Crystal	Space group	Theory	Electron effective mass m_n* (density of states) [m₀]	N_c at 300 K [cm^-3]	CB1–CB2 separation within the CBM spin channel [eV]	Energy of the opposite-spin conduction band minimum above the CBM [eV]	Effective hole mass for density of states calculations [m₀]	N_v at 300 K [cm^-3]
C14H24FeKN8	No. 87	r2SCAN+rVV10	14	1.3e+21	3.23	2.98	20	2.3e+21